PBEsol on r2SCAN geometries run on atomic Na incorporated interstitially in silicon-rich a-SiN:H ([H] = 13 at.%), +1 charge state, average over supercells (remark: not checked against measurements; the glass is a bond-switching model; a lower path may be missing) finished: energy barrier to migrate 10 Å from the most stable site = 2.15 eV